{"formula": "tantalum nitride Ta3N5", "sg": "Cmcm", "case": "chromium interstitial defect", "xc": "HSE06", "remark": "a lower state may be missing; less sure for a partly filled d or f shell; a charge may not be stable; an unsure finite-size correction; this method missed its lab check", "E(3+/6+) - E_VBM [eV]": 0.13, "E_CBM - E(3+/6+) [eV]": 2.15}
{"formula": "amorphous phase of InGaZnO4 (3 K/ps quench)", "case": "O atom (neighbours Ga at 1.82 Å (which has 4 O), Ga at 1.86 Å (4 O), In at 2.23 Å (6 O)), quenched, defect-free, sample ID 4, 1 eV broadening applied, energy calibrant: measured ZnO peak", "xc": "r2SCAN with half a core hole", "remark": "not checked against measurements; a learned potential made the glass", "peak absorption cross section at the oxygen K edge (1st peak out of 2) [Mb]": 0.93, "cross section at the 2nd of 2 maxima in the O K-edge NEXAFS [Mb]": 1.18}
{"formula": "electron-impact ion-pair formation from gas-phase V(OH)2 yielding V(OH)⁺ and OH⁻", "xc": "PBE0-D3(BJ)//ωB97X-D3(BJ)", "remark": "not checked against measurements", "thermodynamic energy threshold E_thr at 0 K [eV]": 10.30}
{"formula": "clean TiN(100)", "case": "RuO4 adsorbed on a full inhibitor layer of benzotriazole (bound by benzotriazole → C6H4N3* + ½ H2; 5.0 per nm²), less one molecule per cell,, in-plane cell area 1.78 nm²", "xc": "transition-state theory on rev-vdW-DF2//r2SCAN+rVV10", "remark": "not checked against measurements; it binds more strongly between the inhibitors; the adsorbed precursor is ionized, so this holds only at about one per cell; with estimated vibrations", "Arrhenius activation energy of molecular desorption at 250 °C [eV]": 0.41, "log10 of the rate coefficient for molecular desorption in s⁻¹ at 150 °C": 10.5, "log10 of the rate coefficient for molecular desorption in s⁻¹ at 250 °C": 11.4, "log10 of the rate coefficient for molecular desorption in s⁻¹ at 350 °C": 12.0}
{"formula": "glassy SiO2", "case": "reaction Si-O + NH3 → Si-NH2 + H-O of one molecule with one Si-O bond, a single typical 1.61 Å bond between the attacked Si (bound to 4 O) and the leaving O (bound to 2 Si, bond angle 158°)", "xc": "r2SCAN+rVV10", "remark": "this method missed its lab check on reaction energies; a learned potential made the glass", "G(products) − G(reactants) at 25 °C with each gas at 1 bar [eV]": 1.51, "G(products) − G(reactants) at 400 °C with each gas at 1 bar [eV]": 2.12, "G(products) − G(reactants) at 900 °C with each gas at 1 bar [eV]": 2.88}
{"formula": "gaseous RuI(CO)⁻", "case": "triplet, anion of: carbonyliodoruthenium", "xc": "PBE0-D3(BJ)//ωB97X-D3(BJ)", "remark": "the singlet is spin-contaminated, so the true gap is probably about twice this", "electronic energy of the singlet state with respect to the triplet state [eV]": 0.35}
{"formula": "baddeleyite-type HfO2", "case": "zirconium–carbon defect pair (Zr(Hf)–C(O)), charge +4, at a 3-fold site of O, C1 symmetry, atom: the defect's C, with 2 O, 1 Zr and 1 Hf as neighbours", "xc": "r²SCAN", "Einstein frequency along the stiffest axis (all other atoms fixed) [cm⁻¹]": 1074, "single-atom vibrational frequency along the axis of intermediate stiffness with all other atoms frozen [cm⁻¹]": 992, "ν̃_E (softest axis, all other atoms fixed) [cm⁻¹]": 507}
{"formula": "gaseous Ga(vinyl)3⁺", "case": "doublet, cation of: trivinylgallium", "xc": "ωB97X-D3(BJ)", "E_ZPE [eV]": 3.368}
{"formula": "h-BN", "sg": "P63/mmc", "case": "interstitial Pd", "xc": "HSE06", "remark": "a lower state may be missing; less sure for a partly filled d or f shell; the host's gap may be too narrow; this method missed its lab check", "E(0/1+) - E_VBM [eV]": 1.52, "E_CBM - E(0/1+) [eV]": 3.99, "E(2-/0) - E_VBM [eV]": 5.10, "E_CBM - E(2-/0) [eV]": 0.41}
{"formula": "beta-Si3N4", "case": "carbon–carbon defect pair (C(Si)–C(Si)), charge -4, C1 but nearly Cs symmetry, local vibrational mode: the 3rd highest of 5 found about its light atoms", "xc": "HSE06 at r2SCAN's lattice", "remark": "the structure may be metastable in r2SCAN; further local modes may be missing; may lie within the host's longitudinal optical band", "wave number within the harmonic approximation [cm⁻¹]": 1229}
{"formula": "a 4-atom Co cluster on monolayer WSe2", "case": "lowest heaped or upright form", "xc": "r2SCAN+rVV10", "closest Co···Co contact within the cluster [Å]": 2.29, "shortest adsorbate–Se(surface) distance [Å]": 2.21, "net Bader charge of the cluster [e]": 0.58, "net Hirshfeld spin moment of the cluster [Bohr magnetons]": 6.1, "cluster–substrate binding energy excluding the relaxation of the detached cluster (positive = bound) [eV]": 2.78}
{"formula": "amorphous 5:1:6 indium-gallium-zinc oxide", "case": "O atom (neighbours In at 2.07 Å (which has 5 O), In at 2.07 Å (5 O), In at 2.12 Å (5 O); 2.74 Å from the defect) at an O vacancy (charge +2; the missing O was bonded to 1 In, 1 Ga and 1 Zn; nearest metals Zn at 2.4 Å, Ga at 2.7 Å, In at 2.8 Å, Zn at 3.2 Å and Zn at 3.3 Å)", "xc": "r²SCAN", "remark": "such values missed their lab check; a learned potential made the glass", "electric quadrupole coupling constant C_Q of the O-17 nucleus [MHz]": 4.07, "electric field gradient asymmetry parameter": 0.36}
{"formula": "N_O defect in a-Ga-Zn-O (Ga/Zn = 5/1)", "case": "for EF at the conduction band minimum and ½N2 and ½O2 reservoirs, at the oxygen site formerly bound to gallium at 1.79, 1.88 and 1.91 Å", "xc": "HISS", "remark": "a learned potential made the glass; not checked against measurements, and a related check on crystals missed; a single hole may be bound too weakly; one site in one model", "E^f (q = 0) [eV]": 4.72}
{"formula": "an isolated pair of neutral C and Tc atoms", "case": "lowest electronic state found, head-on collision, by centre-of-mass energy", "xc": "scalar-relativistic r2SCAN", "remark": "not checked against measurements", "distance of closest approach at 1000 eV [Å]": 0.4014, "distance of closest approach at 3000 eV [Å]": 0.2581}
{"formula": "aqueous [CoCl3(H2O)3] complex", "case": "singlet with an octahedral ligand arrangement", "xc": "ωB97M-V/SMD//B3LYP-D4 with no outer waters", "highest occupied orbital eigenvalue εH [eV]": -9.712, "LUMO level (possibly a diffuse orbital) [eV]": -1.100, "solvation free energy (continuum model) [kJ/mol]": -111.9, "μ [D]": 5.49}
{"formula": "α-Al2O3", "sg": "R-3c", "case": "fluorine at the oxygen position, charge 0, spin 1/2, about C2 symmetry, nucleus: Al with 6 O at 1.82 to 1.99 Å, 2.76 Å from the atom with the most spin, mean of 2 alike", "xc": "HSE06", "remark": "this charge is never the stable one", "e²qQ/h of ²⁷Al [MHz]": -3.64, "asymmetry parameter η": 0.84, "atomic spin population (Voronoi partitioning) [electrons]": 0.009, "spin-up minus spin-down s occupation in the atom's PAW sphere [electrons]": 0.004, "p-orbital spin population in the atom's PAW sphere [electrons]": 0.003, "integrated d spin density inside the atomic PAW sphere [electrons]": 0.001}